Crystal  Space group  Case  Method  Remark  Result
Ga4Al4Se7S  P3m1  under 4.5 GPa pressure  HSE06+D3  -  calculated band gap 1.41 eV
Hf2CS MAX phase  -  -  DFT-PBEsol  -  DOS near EF (about ±0.2 eV) 0.173 states/eV per atom; G_Hill 137.5 GPa; Young's modulus (Voigt–Reuss–Hill average) 333.9 GPa; second-order elastic constant C11 350.0 GPa; second-order elastic constant C12 98.18 GPa; second-order elastic constant C13 124.7 GPa
RePd6Au2  C2/m  -  DFT-PBEsol  -  R at 589 nm 69.40 %; refractive index at a wavelength of 589 nm 2.828; imaginary refractive index (589 nm) 4.724; refractive index at a wavelength of 193 nm 1.136; imaginary refractive index (193 nm) 1.658
CoMnVS4  Cm  all spins aligned parallel  hybrid DFT (HSE06)  -  max. atomic spin moment ms 3.186 μB
CdZn5Se4Te2  P31m  -  DFT-PBEsol  -  calculated band gap 0.88 eV
Ni2CoIn2  P3m1  -  DFT (LDA)  doubtful: it includes the strain energy of another functional's geometry  formation energy from the elements 0.05 eV/atom
CoNiFeCu  Pmm2  biaxially strained by +3% in the (001) plane, cell otherwise fixed  DFT (r2SCAN)  -  DOS near EF (about ±0.2 eV) 0.740 states/eV per atom; spin polarization P close to the Fermi level -60.24 %; max. atomic spin moment ms 2.985 μB
Mn4VFeSi2N2  I422  -  PET-OMat-S (machine-learned potential)  -  second-order elastic constant C44 76.83 GPa; νH 0.280; longitudinal sound speed in the polycrystalline material 6.849 km s⁻¹; vt (polycrystal) 3.788 km s⁻¹; elastic-constant Debye temperature TD 574.1 K
La3Ni2S6  I4/mmm  -  DFT-PBEsol  without LO-TO splitting  maximum zone-center phonon frequency (no LO-TO splitting) 309 cm-1
Sn3ZrO  Pm-3m  -  MACE-MPA-0 (machine-learned potential)  -  V/N 20.7 Å^3/atom
Cs2NaSbO4  I-4  -  DFT-PBEsol  doubtful  direction-averaged hole mass mh (harmonic mean) 3.003 m_e
Rb2SnH5F  I4mm  -  AM05  -  second-order elastic constant C33 19.95 GPa; second-order elastic constant C44 6.16 GPa; νH 0.294; longitudinal sound speed in the polycrystalline material 2.655 km s⁻¹; vt (polycrystal) 1.435 km s⁻¹; elastic-constant Debye temperature TD 182.0 K
Ti2Ni3Si4  P-3m1  -  DFT (LDA)  -  DOS near EF (about ±0.2 eV) 0.437 states/eV per atom
PbLa2Se3  P-3m1  -  SCAN  doubtful: it includes the strain energy of another functional's geometry  formation energy from the elements -1.62 eV/atom
Si2H7NS  Cc  (001) biaxial strain, ε = +0.75%  rVV10  doubtful  direction-averaged hole mass mh (harmonic mean) 1.911 m_e
NbSi  Amm2  -  DFT (r2SCAN)  -  calculated band gap 0.00 eV